DFT results

B2NP (I-42d, tetragonal) | vdW-DF-cx | formation energy per atom: -0.65 eV/atom